DFT results

According to LDA, a freestanding sheet of Si3H (in-plane εxx = εyy = +2%) has a strain energy of 7.923 meV per atom and an avg. in-plane σ2D (tension > 0) of 4.135 N/m. At the PBEsol level, PbCdGeS4 in #82 ((001)-plane biaxial strain: -1.2%) shows a strain energy of 0.647 meV per atom and a ⟨σ∥⟩ (tension positive) of -0.313 GPa. According to MACE-MPA-0 (machine-learned potential), ordered ScIn0.5Ga0.5O3 in #8 (uniaxially strained by -0.75% along [010]) has a strain energy of 0.314 meV per atom and a uniaxial normal stress (compression negative) of -1.036 GPa. According to PET-OMat-S (machine-learned potential), Ti2NbN3 in #164 ((0001)-plane biaxial strain: -1%) has a strain energy of 2.440 meV per atom and a ⟨σ∥⟩ (tension positive) of -4.032 GPa. According to PBEsol, ordered Sc0.75Al0.25N in #139 ((001)-plane biaxial strain: -0.5%) has a strain energy of 0.820 meV per atom and a ⟨σ∥⟩ (tension positive) of -2.287 GPa. At the PBE+D3(BJ) level, ZrSnS2Se2 in P2/m (+3% biaxial strain in the (100) plane) shows a strain energy of 13.48 meV per atom and a ⟨σ∥⟩ (tension positive) of 3.112 GPa. According to PET-MAD-S 1.6 (machine-learned potential), a sheet of WMoSe4 (+1.5% uniaxial strain in its plane, at right angles to a shortest lattice vector, other dimensions held) has a strain energy of 2.416 meV per atom and a uniaxial membrane stress (negative in compression) of 1.616 N/m. At the PET-OMat-S (machine-learned potential) level, 24R-silicon carbide (applied [1-100]–[0001] shear of +1.5%) shows a strain energy of 1.179 meV per atom and a shear stress τ of 2.392 GPa. According to PBE+D3, Cs2LiBiBr6 in #225 (uniaxially strained by +1% along [111]) has a strain energy of 0.390 meV per atom and a uniaxial normal stress (compression negative) of 0.306 GPa. According to PET-OMAD-S (machine-learned potential), silica in #82 ((110)-plane biaxial strain: -1.5%) has a strain energy of 1.306 meV per atom and a ⟨σ∥⟩ (tension positive) of -0.853 GPa. According to PET-OMat-S+D3(BJ) (machine-learned potential), zinc-blende aluminum phosphide in #216 (uniaxially strained by +1.2% along [110]) has a strain energy of 1.054 meV per atom and a uniaxial normal stress (compression negative) of 1.415 GPa. According to optB88-vdW, beta-lithium beryllium silicate (uniaxially strained by +0.75% along [010]) has a strain energy of 0.279 meV per atom and a uniaxial normal stress (compression negative) of 1.333 GPa.